Calculated properties

NaBeAs (P6̄m2); DFT-PBEsol; bulk modulus: 46 GPa
TaGeAs (I4mm); PET-OMat-S (machine-learned potential); bulk modulus: 138 GPa
Hf₃TiCN₃ (Pmm2); PET-OMAD-S (machine-learned potential); bulk modulus: 244 GPa
Na₂AgF₃ (Immm); SevenNet-l3i5+D3(BJ) (machine-learned potential); bulk modulus: 53 GPa
SrBaAgBi (F-43m); DFT-PBEsol; bulk modulus: 33 GPa
WVSiGe₃ (Amm2); DFT-PBEsol; bulk modulus: 179 GPa
CSi₉ (Imm2); DFT-r2SCAN; bulk modulus: 107 GPa
Sr2PdPtGe6 (Amm2); DFT-r2SCAN; bulk modulus: 84 GPa
ordered ZnSe₀.₆S₀.₂Te₀.₂ (Cm); DFT-r2SCAN; bulk modulus: 64 GPa
Co₂Fe₃ (C2/m); MACE-MPA-0 (machine-learned potential); bulk modulus: 208 GPa
ordered Cs₀.₅Rb₀.₅VN₂ (F4̄3m); DFT-PBEsol; bulk modulus: 112 GPa
BaW2S6 (C2/m); HISS+SOC; bulk modulus: 53 GPa
LaPdSb (F-43m); DFT-r2SCAN; bulk modulus: 83 GPa
chalcopyrite CuBSe₂; DFT-PBEsol; bulk modulus: 101 GPa
SrGe2Bi (P4/mmm); DFT-PBEsol; bulk modulus: 52 GPa
gallium(III) nitride; DFT-PBEsol; bulk modulus: 188 GPa; vs measured: bulk modulus 188 GPa (hexagonal)
CsTlCu₂Br₄ (I222); DFT-PBEsol; bulk modulus: 9 GPa
calcite-type zinc carbonate; DFT-PBEsol; bulk modulus: 131 GPa; vs measured: bulk modulus 124 GPa
In₃Ga₂Al₂N₇ (I4̄m2); PET-OMAD-S (machine-learned potential); bulk modulus: 162 GPa
NbRuNiAl (F4̄3m); DFT-PBEsol; bulk modulus: 217 GPa
CaGaTaO₅ (C2/c); MACE-MPA-0 (machine-learned potential) (remark: doubtful: the cell is unstable against strain in DFT); bulk modulus: 90 GPa
LuCoH₆ (R3̄m); SevenNet-l3i5 (machine-learned potential); bulk modulus: 113 GPa
SnVAsO₆ (P312); PET-OMat-S (machine-learned potential) (remark: not the ground state); bulk modulus: 168 GPa
CaCuAgIn (F4̄3m); DFT-PBEsol; bulk modulus: 68 GPa
BaMgZrSe₄ (P4/nbm); PET-OMAD-S+D3(BJ) (machine-learned potential); bulk modulus: 29 GPa
Cu2HgGeS2Te2 (Fmm2); DFT-PBEsol; bulk modulus: 63 GPa
Zr6PtCu (Pm-3); MACE-MPA-0 (machine-learned potential); bulk modulus: 125 GPa
Ti₆BAs₂ (P6̄2m); MACE-MPA-0 (machine-learned potential); bulk modulus: 167 GPa
SrTaIr (P4/nmm); HSE12s; bulk modulus: 54 GPa
Ta4SbAs7 (P1); PET-MAD-S 1.6 (machine-learned potential); bulk modulus: 118 GPa
CaCdF₄ (Pmmn), superlattice, 2/2 stacking; DFT-PBEsol; bulk modulus: 97 GPa
FeCuN (P4/nmm); DFT-HSE06 (remark: doubtful); bulk modulus: 146 GPa